Computed values

Compound, Space group, System, Theory, Remark, Result
α-quartz SiO2, P3221, "Al on Si's site next to a vacancy of O, charge 0, spin 1/2, about C1 symmetry, nucleus: O with 2 Si at 1.61 to 1.63 Å, 1.61 Å from the atom with the most spin", DD-PBE0 on HSE06 geometries, this charge is never the stable one, ¹⁷O isotropic hyperfine coupling constant -65.7 MHz; anisotropic ¹⁷O hyperfine coupling constant b (A∥ = a + 2b) -5.86 MHz; quadrupolar coupling constant χ of oxygen-17 -5.82 MHz; ∫(ρ↑ − ρ↓) dV over the atom's Voronoi cell 0.041 electrons
beta-silicon nitride, -, "pair made of Al replacing Si and O replacing N, charge 0, on the N site with 3 Si at 1.73 Å, atom: Al with 3 N at 1.81 Å and 1 O at 1.89 Å, part of the defect", r2SCAN, -, ground-state Bader charge of Al 2.44 e
amorphous WO3 with 4.1 × 10¹⁴ OH/cm² (model of W native oxide), -, "reaction Hf(NEtMe)4 → Hf(NEtMe)3* + NEtMe* (Hf(NEtMe)4 = tetrakis(ethylmethylamido)hafnium), 1.46 nm² cell", rev-vdW-DF2//r2SCAN+rVV10, not checked against measurements; one patch of a glass that a learned potential made, "annealed-surface reaction energy, separated reactants to adsorbed products -2.03 eV"
amorphous Ga-Zn oxide (Ga:Zn = 1:5), -, "Zn atom (bonded to 4 O; 3.57 Å from the defect) at interstitial H (charge -1; as H on metal; nearest metals Zn at 1.7 Å, Zn at 2.0 Å, Zn at 2.2 Å, Zn at 3.0 Å and Ga at 3.2 Å)", r2SCAN, "such values missed their lab check; a learned potential made the glass; usually not the lowest form at this charge; the sign means little, as η is near 1", ⁶⁷Zn NQCC (C_Q) -13.5 MHz; EFG asymmetry parameter η 0.96
vacant O site near the junction of Si4O5N2 with the (001) surface of Si, -, "0.8 Å into the amorphous Si4O5N2 from interface 1, total charge 0, reaction: among the atoms of Si-Si + H2, a step that breaks H-H and forms Si-H and Si-H", r2SCAN, one path at one site in one model; a more direct path may be much lower; not checked against measurements, E_TS relative to neutral site + H2(g) 1.08 eV
H-covered Si(111) with one adatom bound to each topmost Si, -, "etch step H2O2(g) → H2O (near the surface, with no covalent bond to it) + O (on a further Si and a further H), with the surface's Si-H parted (the first reaction of H2O2 near the Si-Si back bond of (*Si)Si(OH)3; once the site has reacted with 2 H2O), 1.15 nm² cell", transition-state theory on r2SCAN+rVV10, this method missed its lab check on barriers; another bond may react more easily, log10(r/s⁻¹) for barrier crossing per vacant site from the gas at 1 Torr and 25 °C 0.1; log10(r/s⁻¹) for barrier crossing per vacant site from the gas at 1 Torr and 250 °C 0.4; log10(r/s⁻¹) for barrier crossing per vacant site from the gas at 1 Torr and 600 °C 0.8; decadic logarithm of the barrier-crossing rate constant in s⁻¹ from the adsorbed state at 25 °C 1.7; decadic logarithm of the barrier-crossing rate constant in s⁻¹ from the adsorbed state at 250 °C 6.1; decadic logarithm of the barrier-crossing rate constant in s⁻¹ from the adsorbed state at 600 °C 8.5
reaction GaCl(OH)(g) + e⁻ → GaCl(g) + OH⁻(g), -, -, B2GP-PLYP-D3(BJ)//ωB97X-D3(BJ), not checked against measurements, thermochemical threshold at 0 K 0.34 eV
Si on Ta's site in amorphous Ru37Ta37N26, -, mean over sites, PBEsol on r2SCAN geometries, not checked against measurements; a learned potential made the glass; some hops differ from the host atom's; only 2 sites gave a value; sites were chosen for an easy hop of the host's atom, "impurity–vacancy binding energy with a neighboring V_Ta (positive values mean attraction) 0.56 eV; ΔQ relative to Ta self-diffusion (ΔE_m − E_b, vacancy mechanism, E_b > 0 for attraction) -1.41 eV"
C14 TiZn2, P63/mmc, -, r2SCAN+rVV10//rev-vdW-DF2, not checked against measurements, enthalpy of formation at 298 K (harmonic approximation) -0.306 eV atom⁻¹
oxygen vacancy in amorphous In–Ga–Zn–O (In:Ga:Zn = 1:1:4), -, "Fermi level at the conduction band minimum, against ½O2", HISS, "a learned potential made the glass; not checked against measurements; some of its traps are shallow in r2SCAN, and may ionise in a larger cell", "standard deviation of the formation energy over sites, charge state 0 0.40 eV"
aqueous complexation reaction [Sc(H2O)7]3+ + NH2OH = [Sc(NH2OH)(H2O)6]3+ + H2O, -, "ligand, in any protonation state: hydroxylamine", PBE0-D3(BJ)/SMD//B3LYP-D4 with no outer waters, the same calculation in ωB97M-V/SMD missed its lab check; the method's mean absolute error on like measurements is 8.8 log units, lg K for complex formation at 25 °C 5.4
Si(001)-(2×1)-H surface, -, "reaction Cl(g) + H* → HCl(g) (abstraction by a radical) at a surface Ge atom next to Ge, 2.36 nm² cell", HSE06-D3(BJ)//r2SCAN+rVV10 with a CCSD(T) cluster correction, not checked against measurements, "reaction energy from separated reactants to separated products -1.25 eV; reaction energy from separated reactants to adsorbed products, before desorption -1.43 eV; desorption energy of the gaseous product 0.18 eV"